GGA-PBE gives InBAsSb (R3m, No. 160) an avg. Fermi velocity vF of 9.533 10⁵ m/s.